Simulation summary

Co$_{4}$NiPdZr$_{4}$ (Pmmm), (1,1) superlattice; DFT-r2SCAN; mean bond length at the Pd site for 4-fold coordination 2.527 Å